Calculated properties

Formula  Symmetry  Method  Result
La<sub>2</sub>Sb<sub>3</sub>Sr<sub>2</sub>  I2<sub>1</sub>3  DFT (r2SCAN)  formation energy ΔE<sub>cp</sub> relative to the most competing phases 32 meV/atom; DOS(E<sub>F</sub>) 0.58 per eV per atom
Li2VO2N  Cmc21  r2SCAN+rVV10  formation energy ΔE<sub>cp</sub> relative to the most competing phases 18 meV/atom; cohesive energy of the solid 5.16 eV per atom
LiO<sub>3</sub>RbTe  R3m  DFT (r2SCAN)  formation energy ΔE<sub>cp</sub> relative to the most competing phases 82 meV/atom
antimony(III) oxyfluoride (SbOF)  P2<sub>1</sub>2<sub>1</sub>2<sub>1</sub>  r2SCAN+D4  formation energy ΔE<sub>cp</sub> relative to the most competing phases 27 meV/atom
Li<sub>2</sub>MgS<sub>4</sub>Si  Pnma  DFT (r2SCAN)  formation energy ΔE<sub>cp</sub> relative to the most competing phases 26 meV/atom
Cl<sub>5</sub>Cs<sub>2</sub>LiTl<sub>2</sub>  I-4m2  r2SCAN+rVV10  formation energy ΔE<sub>cp</sub> relative to the most competing phases 27 meV/atom
calcium pyroniobate (Ca<sub>2</sub>Nb<sub>2</sub>O<sub>7</sub>)  Cc  DFT (r2SCAN)  formation energy ΔE<sub>cp</sub> relative to the most competing phases 41 meV/atom
C<sub>3</sub>Nb<sub>4</sub>S  P3m1  DFT (r2SCAN)  formation energy ΔE<sub>cp</sub> relative to the most competing phases 36 meV/atom; DOS(E<sub>F</sub>) 0.38 per eV per atom
Nb<sub>2</sub>Sb<sub>3</sub>Sn  Fmm2  r2SCAN+rVV10  formation energy ΔE<sub>cp</sub> relative to the most competing phases 37 meV/atom; DOS(E<sub>F</sub>) 0.53 per eV per atom
Sb2I3Cl3  R3  r2SCAN+rVV10  formation energy ΔE<sub>cp</sub> relative to the most competing phases 44 meV/atom
AlB<sub>4</sub>Mn<sub>4</sub>  Immm  DFT (r2SCAN)  formation energy ΔE<sub>cp</sub> relative to the most competing phases 35 meV/atom; DOS(E<sub>F</sub>) 0.41 per eV per atom
InTe  P63/mmc  r2SCAN+rVV10  formation energy ΔE<sub>cp</sub> relative to the most competing phases 61 meV/atom; DOS(E<sub>F</sub>) 0.31 per eV per atom
Cu<sub>3</sub>KS<sub>2</sub>  C2/m  DFT (r2SCAN)  formation energy ΔE<sub>cp</sub> relative to the most competing phases 13 meV/atom
LaCd2SbO6  R3  hybrid DFT (HSE06)  formation energy ΔE<sub>cp</sub> relative to the most competing phases 49 meV/atom
Ba<sub>3</sub>MoO<sub>7</sub>Zn  Cmcm  DFT (r2SCAN)  formation energy ΔE<sub>cp</sub> relative to the most competing phases 0 meV/atom
Cd<sub>5</sub>Cl<sub>2</sub>Te<sub>4</sub>  C2/c  r2SCAN+rVV10  formation energy ΔE<sub>cp</sub> relative to the most competing phases 19 meV/atom
Bi<sub>4</sub>CsF<sub>13</sub>  I-4  DFT (r2SCAN)  formation energy ΔE<sub>cp</sub> relative to the most competing phases 12 meV/atom
CdGeMgSe<sub>4</sub>  Pnma  DFT (r2SCAN)  formation energy ΔE<sub>cp</sub> relative to the most competing phases 27 meV/atom
Au5Ga4Sb3  R-3m  r2SCAN+rVV10  formation energy ΔE<sub>cp</sub> relative to the most competing phases 79 meV/atom; DOS(E<sub>F</sub>) 0.34 per eV per atom
AuTaTi<sub>2</sub>  P4/mmm  DFT (r2SCAN)  formation energy ΔE<sub>cp</sub> relative to the most competing phases 58 meV/atom; DOS(E<sub>F</sub>) 0.94 per eV per atom
AsO<sub>6</sub>Sb<sub>3</sub>  P-1  r2SCAN+rVV10  formation energy ΔE<sub>cp</sub> relative to the most competing phases 21 meV/atom
B<sub>3</sub>BeKN<sub>4</sub>  P-6m2  DFT (r2SCAN)  formation energy ΔE<sub>cp</sub> relative to the most competing phases 5 meV/atom
BaCa<sub>3</sub>O<sub>12</sub>Ti<sub>4</sub>  Pm  r2SCAN+rVV10  formation energy ΔE<sub>cp</sub> relative to the most competing phases 35 meV/atom
I<sub>2</sub>Mg<sub>9</sub>Se<sub>8</sub>  P-3m1  r2SCAN+rVV10  formation energy ΔE<sub>cp</sub> relative to the most competing phases 25 meV/atom